HSE06 on r²SCAN geometries predicts that an In atom (neighbours O at 2.10, 2.11, 2.12, 2.13, 2.21 and 2.40 Å; nearest metal Ga at 3.13 Å; 4.81 Å from the defect) at an O vacancy (charge +1; the missing O was bonded to 1 In and 2 Ga; nearest metals Ga at 1.6 Å, In at 1.8 Å, Ga at 2.6 Å, Ga at 3.3 Å and In at 3.4 Å) in a-In-Ga-O (cation ratio In:Ga = 1:2) (remark: a learned potential made the glass; this form is never the stable one in HSE06) has an atomic s spin population ρ$_s$ in the PAW sphere of 0.002 electrons, a p spin population ρ$_p$ inside the atom's PAW sphere of 0.002 electrons and a d spin density integrated over the atom's PAW sphere of 0.001 electrons.
DFT-r2SCAN gives an O atom (neighbours Ga at 1.84 Å (which has 3 O), Ga at 1.88 Å (4 O), Ga at 1.93 Å (5 O); 2.86 Å from the defect) at an O vacancy holding one H (charge 0; as H on metal; the missing O was bonded to 2 Ga and 1 Zn; nearest metals Ga at 1.8 Å, Zn at 2.0 Å, Ga at 2.4 Å, Ga at 2.6 Å and Zn at 3.2 Å) in a-Ga-Zn-O (cation ratio Ga:Zn = 2:1) (remark: a learned potential made the glass; it may ionize in a larger cell; this form is never the stable one in HSE06) an atomic s spin population ρ$_s$ in the PAW sphere of 0.005 electrons and a p spin population ρ$_p$ inside the atom's PAW sphere of 0.044 electrons.
DFT-r2SCAN gives an In atom (neighbours O at 2.11, 2.13, 2.14, 2.14 and 2.18 Å; nearest metal Zn at 3.14 Å; 4.79 Å from the defect) at an O vacancy holding one H (charge 0; as H on metal; the missing O was bonded to 2 In and 1 Zn; nearest metals In at 2.1 Å, In at 2.2 Å, Zn at 2.8 Å, In at 3.5 Å and Zn at 3.7 Å) in a-In-Zn-O (cation ratio In:Zn = 2:1) (remark: a learned potential made the glass; it may ionize in a larger cell; this form is never the stable one in HSE06) an atomic s spin population ρ$_s$ in the PAW sphere of 0.003 electrons, a p spin population ρ$_p$ inside the atom's PAW sphere of 0.000 electrons and a d spin density integrated over the atom's PAW sphere of 0.001 electrons.
DFT-r2SCAN predicts that a Zn atom (neighbours O at 1.92, 1.92 and 1.96 Å; nearest metal Ga at 2.66 Å; 2.22 Å from the defect) at an O vacancy holding one H (charge 0; as H on metal; the missing O was bonded to 2 In and 2 Zn; nearest metals In at 2.0 Å, Zn at 2.2 Å, Zn at 2.2 Å, In at 2.2 Å and Ga at 2.7 Å) in amorphous InGaZnO$_4$ with a low mass density of 5.24 g cm⁻³ (remark: a learned potential made the glass; it may ionize in a larger cell; this form is never the stable one in HSE06) has an atomic s spin population ρ$_s$ in the PAW sphere of 0.035 electrons, a p spin population ρ$_p$ inside the atom's PAW sphere of 0.039 electrons and a d spin density integrated over the atom's PAW sphere of 0.035 electrons.
LAK on r²SCAN geometries predicts that a Ga atom (neighbours O at 1.84, 1.86 and 1.86 Å; nearest metal Ga at 2.66 Å; 1.75 Å from the defect) with the most spin in its sphere at an O vacancy with one H 3.0 Å away (charge 0; as a hydroxyl; the missing O was bonded to 1 In and 2 Ga; the metals nearest to the vacant site are Ga at 1.4 Å, In at 1.7 Å, Ga at 1.7 Å, Ga at 3.3 Å and Ga at 3.4 Å) in amorphous In-Ga-Zn oxide (In:Ga:Zn = 1:4:1) (remark: a learned potential made the glass; it may ionize in a larger cell) has an atomic s spin population ρ$_s$ in the PAW sphere of 0.097 electrons, a p spin population ρ$_p$ inside the atom's PAW sphere of 0.077 electrons and a d spin density integrated over the atom's PAW sphere of 0.004 electrons.
LAK on r²SCAN geometries predicts that an O atom (neighbours Ga at 1.86 Å (which has 4 O), Ga at 1.86 Å (3 O), Zn at 2.01 Å (4 O); 2.89 Å from the defect) at an O vacancy holding one H (charge 0; as H on metal; the missing O was bonded to 2 Ga and 1 Zn; nearest metals Ga at 1.8 Å, Ga at 1.8 Å, Ga at 3.5 Å, Zn at 3.6 Å and Zn at 3.6 Å) in amorphous Ga-Zn oxide (Ga:Zn = 1:1) (remark: a learned potential made the glass; this form is never the stable one in HSE06) has an atomic s spin population ρ$_s$ in the PAW sphere of 0.009 electrons and a p spin population ρ$_p$ inside the atom's PAW sphere of 0.069 electrons.
DFT-r2SCAN gives an O atom (neighbours Ga at 1.84 Å (which has 4 O), Ga at 1.92 Å (5 O), Ga at 1.98 Å (3 O); 3.33 Å from the defect) at an O vacancy holding one H (charge 0; as H on metal; the missing O was bonded to 3 Ga; nearest metals Ga at 1.7 Å, Ga at 2.5 Å, Ga at 2.7 Å, Ga at 3.2 Å and Ga at 3.7 Å) in Ga$_2$O$_3$ in the amorphous state (remark: a learned potential made the glass; this form is never the stable one in HSE06) an atomic s spin population ρ$_s$ in the PAW sphere of 0.010 electrons and a p spin population ρ$_p$ inside the atom's PAW sphere of 0.051 electrons.
LAK on r²SCAN geometries gives an In atom (neighbours O at 2.06, 2.10, 2.12, 2.15, 2.21 and 2.55 Å; nearest metal Zn at 2.92 Å; 7.58 Å from the defect) at an O vacancy holding one H (charge 0; as H on metal; the missing O was bonded to 3 In and 1 Ga; nearest metals Ga at 1.8 Å, In at 2.3 Å, In at 2.5 Å, In at 2.8 Å and In at 3.5 Å) in non-crystalline In–Ga–Zn oxide with [In]:[Ga]:[Zn] = 10:1:1 (remark: a learned potential made the glass; it may ionize in a larger cell; this form is never the stable one in HSE06) an atomic s spin population ρ$_s$ in the PAW sphere of 0.001 electrons, a p spin population ρ$_p$ inside the atom's PAW sphere of 0.001 electrons and a d spin density integrated over the atom's PAW sphere of 0.000 electrons.
DFT-r2SCAN gives an O atom (neighbours Ga at 1.86 Å (which has 4 O), Ga at 1.95 Å (5 O), In at 2.13 Å (4 O); 3.25 Å from the defect) at an O vacancy holding one H (charge 0; as H on metal; the missing O was bonded to 2 In and 2 Ga; nearest metals Ga at 2.0 Å, Ga at 2.0 Å, In at 2.5 Å, In at 2.5 Å and In at 3.5 Å) in non-crystalline In–Ga–Zn oxide with [In]:[Ga]:[Zn] = 2:3:1 (remark: a learned potential made the glass; this form is never the stable one in HSE06) an atomic s spin population ρ$_s$ in the PAW sphere of 0.006 electrons and a p spin population ρ$_p$ inside the atom's PAW sphere of 0.046 electrons.
LAK on r²SCAN geometries predicts that an In atom (neighbours O at 2.08, 2.11, 2.14, 2.17 and 2.20 Å; nearest metal Zn at 3.06 Å; 4.86 Å from the defect) at an O vacancy with one H 2.7 Å away (charge 0; as H on metal; the missing O was bonded to 2 In and 2 Zn; the metals nearest to the vacant site are In at 2.0 Å, Zn at 2.0 Å, In at 2.2 Å, Zn at 2.7 Å and Ga at 3.6 Å) in non-crystalline In–Ga–Zn oxide with [In]:[Ga]:[Zn] = 5:1:6 (remark: a learned potential made the glass; this form is never the stable one in HSE06) has an atomic s spin population ρ$_s$ in the PAW sphere of 0.001 electrons, a p spin population ρ$_p$ inside the atom's PAW sphere of 0.001 electrons and a d spin density integrated over the atom's PAW sphere of 0.000 electrons.
HSE06 on r²SCAN geometries gives a Ga atom (neighbours O at 1.89, 1.95, 2.04, 2.05, 2.08 and 2.22 Å; nearest metal Ga at 2.89 Å; 6.03 Å from the defect) at an O vacancy holding one H (charge 0; as H on metal; the missing O was bonded to 2 In and 2 Zn; nearest metals Zn at 1.9 Å, In at 2.3 Å, In at 2.3 Å, Zn at 2.5 Å and Zn at 3.1 Å) in non-crystalline In–Ga–Zn oxide with [In]:[Ga]:[Zn] = 3:1:1 (remark: a learned potential made the glass; it may ionize in a larger cell; this form is never the stable one in HSE06) an atomic s spin population ρ$_s$ in the PAW sphere of 0.008 electrons, a p spin population ρ$_p$ inside the atom's PAW sphere of 0.005 electrons and a d spin density integrated over the atom's PAW sphere of 0.001 electrons.
LAK on r²SCAN geometries predicts that an In atom (neighbours O at 2.08, 2.10, 2.13 and 2.23 Å; H at 1.89 Å; nearest metal In at 3.15 Å; 1.89 Å from the defect) at an O vacancy holding one H (charge 0; as H on metal; the missing O was bonded to 2 In and 1 Ga; nearest metals Ga at 2.0 Å, In at 2.0 Å, In at 2.1 Å, In at 3.7 Å and Ga at 3.7 Å) in a-In-Ga-O (cation ratio In:Ga = 1:1) (remark: a learned potential made the glass; it may ionize in a larger cell; this form is never the stable one in HSE06) has an atomic s spin population ρ$_s$ in the PAW sphere of -0.005 electrons, a p spin population ρ$_p$ inside the atom's PAW sphere of 0.007 electrons and a d spin density integrated over the atom's PAW sphere of 0.007 electrons.
LAK on r²SCAN geometries predicts that a Zn atom (neighbours O at 1.90, 1.95 and 2.09 Å; nearest metal Zn at 2.82 Å; 1.38 Å from the defect) at an O vacancy with one H 3.6 Å away (charge 0; as H on metal; the missing O was bonded to 1 Ga and 3 Zn; the metals nearest to the vacant site are Zn at 1.4 Å, Ga at 1.8 Å, Ga at 3.2 Å, Zn at 3.4 Å and Ga at 3.6 Å) in non-crystalline In–Ga–Zn oxide with [In]:[Ga]:[Zn] = 1:3:2 (remark: a learned potential made the glass; this form is never the stable one in HSE06) has an atomic s spin population ρ$_s$ in the PAW sphere of 0.031 electrons, a p spin population ρ$_p$ inside the atom's PAW sphere of 0.035 electrons and a d spin density integrated over the atom's PAW sphere of 0.011 electrons.
LAK on r²SCAN geometries predicts that a Zn atom (neighbours O at 1.93, 1.96 and 2.00 Å; nearest metal Zn at 2.86 Å; 1.95 Å from the defect) at an O vacancy with one H 3.9 Å away (charge 0; as H on metal; the missing O was bonded to 1 In and 3 Zn; the metals nearest to the vacant site are In at 1.9 Å, Zn at 1.9 Å, In at 2.4 Å, In at 2.6 Å and Zn at 3.2 Å) in a-In-Zn-O (cation ratio In:Zn = 1:2) (remark: a learned potential made the glass; it may ionize in a larger cell; this form is never the stable one in HSE06) has an atomic s spin population ρ$_s$ in the PAW sphere of 0.049 electrons, a p spin population ρ$_p$ inside the atom's PAW sphere of 0.046 electrons and a d spin density integrated over the atom's PAW sphere of 0.000 electrons.
LAK on r²SCAN geometries predicts that an In atom (neighbours O at 2.10, 2.11, 2.12, 2.18 and 2.19 Å; nearest metal Zn at 3.03 Å; 5.19 Å from the defect) at an O vacancy with one H 2.5 Å away (charge 0; as H on metal; the missing O was bonded to 1 In, 1 Ga and 2 Zn; the metals nearest to the vacant site are Ga at 1.8 Å, Zn at 2.1 Å, In at 2.4 Å, Zn at 2.5 Å and Ga at 3.3 Å) in amorphous In-Ga-Zn oxide (In:Ga:Zn = 1:1:4) (remark: a learned potential made the glass; this form is never the stable one in HSE06) has an atomic s spin population ρ$_s$ in the PAW sphere of 0.001 electrons, a p spin population ρ$_p$ inside the atom's PAW sphere of 0.001 electrons and a d spin density integrated over the atom's PAW sphere of 0.001 electrons.
DFT-r2SCAN predicts that an O atom (neighbours Zn at 1.93 Å (which has 2 O), Zn at 1.94 Å (4 O), Ga at 2.04 Å (4 O), Zn at 2.14 Å (4 O); 2.66 Å from the defect) at an O vacancy holding one H (charge 0; as H on metal; the missing O was bonded to 1 Ga and 3 Zn; nearest metals Ga at 2.0 Å, Zn at 2.0 Å, Zn at 2.5 Å, Zn at 2.5 Å and Zn at 2.8 Å) in a-Ga-Zn-O (cation ratio Ga:Zn = 1:2) (remark: a learned potential made the glass; this form is never the stable one in HSE06) has an atomic s spin population ρ$_s$ in the PAW sphere of 0.003 electrons and a p spin population ρ$_p$ inside the atom's PAW sphere of 0.044 electrons.